Simulation summary

crystal, symmetry, system, theory, remark, defect formation energy [eV]
CoRuTiGe, F4̄3m, "neutral cobalt monovacancy, 32-atom cell, from the pure elements", BEEF-vdW, doubtful: it includes the strain energy of another functional's geometry, 0.26